{"formula": "Hf3ZrC2N2", "sg": "C2/m", "xc": "PET-OMAD-S (machine-learned potential)", "formation energy from the elements [eV per atom]": -1.5}
{"formula": "Ca4BiAsO", "sg": "Cmcm", "xc": "r2SCAN", "formation energy from the elements [eV per atom]": -1.8}